Calculated properties

Within r²SCAN, Na2Zn17 [R-3m] is found to have a theoretical density of 6.44 g/cm^3, an E_hull (compound itself excluded from the hull) of 46 meV atom⁻¹, a cohesion energy of 1.47 eV per atom and an electronic density of states at the Fermi level N(EF) of 0.26 per eV per atom.

hexagonal dimolybdenum phosphide (Mo2P) [P-62m] was studied in r²SCAN, where its volume per atom equals 14 Å³ per atom.